TiGeWO6 (space group P1); r2SCANh, of the electrons alone, at long wavelengths; refractive index anisotropy (Δn): 0.228; index of refraction: 2.436
barite-type barium manganate; r2SCAN; theoretical energy gap: 0.0 eV
AgCdCsTe2 (010) (space group Pnma, orthorhombic); r2SCAN+rVV10; surface energy γ: 0.4 J m-2
OF2 (space group Aea2); r2SCAN0; magnetic moment per atom: 0.0 μ_B/atom
ZrSn2O6 (space group C2/m), temperature: 300; Boltzmann equation in r2SCAN; directionally averaged lattice contribution to the thermal conductivity at 300 K (DFT, r2SCAN): 20.9 W/mK; κ_lat along the lowest-conductivity axis (T = 300 K, BTE, r²SCAN): 10.48 W/mK; κL,max/κL,min at 300 K (r2SCAN, BTE): 3.48; r2SCAN Boltzmann-equation mean phonon linewidth relative to frequency at 300 K: 1.19 %; proportion of κL due to wave-like phonon tunnelling at 300 K (Boltzmann equation, r2SCAN): 1.28 %
In2S3 (space group R-3c); r2SCAN+rVV10; theoretical smallest direct gap: 1.31 eV; vs experiment: In2S3 (β, I41/amd): smallest direct gap = 2.03 eV (300 K, optical)
MgPtSn (space group F-43m), wavelength: 633, thickness: 10; PBEsol; lowest plasma energy ħω_p over all polarisations: 7.21 eV; ωp,mid/ωp,max (principal values): 1; width of the transparency window above the lowest plasmon: 0.00 eV; spectral reflectance at 633 nm: 84 %; plasmonic quality factor −ε1/ε2 at 633 nm: 2.85; L*: 87
Y2Sn2O5S2 (space group I4/mmm); r2SCAN+rVV10; theoretical density: 5.24 g cm⁻³; energy above the convex hull of competing phases: 155 meV per atom; cohesive energy Ec: 5.64 eV atom⁻¹
K3Mg2NaO8Si2 (201) (space group P-4, tetragonal); r2SCAN+rVV10 (remark: may be polar); surface energy γ: 1.0 J m-2
SrCa6Pd3O12 (space group P1), (10-1) surface; r2SCAN; surface energy γ: 0.9 J m-2
BaGaZn3 (space group I4mm, tetragonal); r2SCAN; G-modulus: 25 GPa; Young's modulus: 65 GPa
In6IrO12 (space group R-3, rhombohedral); r2SCAN; phonon mean free path at 50% cumulative lattice thermal conductivity at 300 K (BTE, r2SCAN): 56.0 nm; four-phonon contribution to the total scattering rate of heat-carrying phonons at 300 K (BTE, r2SCAN): 18.8 %; fraction of bulk lattice thermal conductivity retained at a grain size of 50 nm at 300 K (r2SCAN): 57 %